First-principles data

Compound, Case, Method, Remark, Vacuum-referenced highest occupied level of the unreacted slab [eV], Lowest unoccupied energy level of the starting slab with respect to vacuum [eV], Change in outward electric dipole moment per cell on forming the activated complex from the unreacted surface [e Å]
a-SiO₂ (4.1 OH/nm²), "reaction O-H* + O-B(NMe2)2* → (O)2B(NMe2)* + HNMe2 (later ligand exchange; following O-H* + B(NMe2)3 → O-B(NMe2)2* + HNMe2; the grafted B is bonded to one O of the surface), lateral cell size 1.45 nm²", r²SCAN+rVV10, one patch of a glass that a learned potential made, -5.26, -1.63, 0.71